Computed values

| crystal | symmetry | case | functional | remark | result |
|---|---|---|---|---|---|
| TiHfSb | I4mm, No. 107 | - | PBEsol | - | bulk modulus 124 GPa |
| Pt3Ni3Ge2Si | P-62m | - | MACE-MPA-0 (machine-learned potential) | - | lowest optical phonon at the zone centre (negative if imaginary) 69.89 cm⁻¹ |
| CaMg₂PAs | P3m1, No. 156 | - | PET-OMat-S (machine-learned potential) | without LO-TO splitting | highest zone-center phonon 298 cm-1 |
| YZnGa₂ | P4/mmm, No. 123 | - | HSE06 | - | density of states within about 0.2 eV of the Fermi level 0.228 states/eV per atom; mean Fermi velocity 10.36 10⁵ m/s; shear modulus (Hill average) 56.77 GPa; Young's modulus (Hill average) 135.2 GPa; elastic constant C11 136.9 GPa; elastic constant C12 38.46 GPa |
| YVOSe2 | C2/m | at 2.5 GPa | HSE06 | - | volume 17 Å³/atom |
| Zn₄AuCu | P4/mmm, No. 123 | - | PET-MAD-S 1.6 (machine-learned potential) | - | lowest optical phonon at the zone centre (negative if imaginary) 73.80 cm⁻¹ |
| PbSn₂ZnSe₄ | Cm, No. 8 | - | LDA | - | volume 26 Å³/atom |
| PbZn₃SSe₃ | P3m1, No. 156 | using the CdZn₃SSe₃ cell parameters | HSE06 | - | calculated band gap 1.6 eV |
| La₂CoIrGe₂ | P4̄m2, No. 115 | - | HSE06 | doubtful | energy of mixing from LaCoGe and LaIrGe in the P4/nmm structure 54.99 meV/atom |
| Ba₂SrCaAg | P4/mmm, No. 123 | - | HSE06 | - | calculated band gap 0.0 eV |
| BaCaMgTe₃ | Cmcm, No. 63 | +3% biaxial (100) strain at constant perpendicular cell length | PBEsol | - | energy relative to the unstrained cell 9.616 meV/atom; mean in-plane stress, positive in tension 1.415 GPa |
| Na₂In₂S₃Te | C2, No. 5 | - | HSE06 | - | calculated smallest direct gap 2.753 eV |